Simulation summary

## Ti-N bond-breaking reaction in wet etching of an oxidized titanium nitride surface (modeled as the cluster Ti(OH)3-NHTi(OH)3) by aqueous H2PO4⁻, 3 additional explicit waters, etchant concentration 1 mol/L, via initial coordination of the entering group to the metal
LC-ωPBE-D3(BJ)/SMD//B3LYP-D4 results
remark: this method missed its lab check; includes the metal's uptake of water; the metal may hold too few waters; forms with a further bridge, which can be much lower, were left out
free energy of the product complex with respect to the isolated reactants at 25 °C: -109.9 kJ mol⁻¹

## the aqueous cleavage of the Si-N bond of SiF2-NH in the ring SiF2NH(SiH2NH) (a cluster model of silicon nitride) by water (helped by H3PO4), 3 further explicit waters, etchant at 1 mol/L, associative path
ωB97M-V/C-PCM//B3LYP-D4 results
remark: this method missed its lab check
free energy of the product complex with respect to the isolated reactants at 25 °C: -103.3 kJ mol⁻¹

## aqueous Si-N bond-breaking etch reaction between two HF molecules and the Si(NHSiH3)(NH2)2-NH2 cluster model of SiN_x, 1 M pre-complexed etchant, +3 explicit H2O, associative route
LC-ωPBE-D3(BJ)/SMD//B3LYP-D4 results
remark: this method missed its lab check
free energy of the product complex with respect to the isolated reactants at 25 °C: -128.9 kJ mol⁻¹

## aqueous etch step in which HF plus H3O⁺ breaks the Si-O bond of Si(OH)F2-OH, 1 M pre-complexed etchant, +3 explicit H2O, associative route
PBE0-D3(BJ)/SMD//B3LYP-D4 results
remark: this method missed its lab check
free energy of the product complex with respect to the isolated reactants at 25 °C: 10.5 kJ mol⁻¹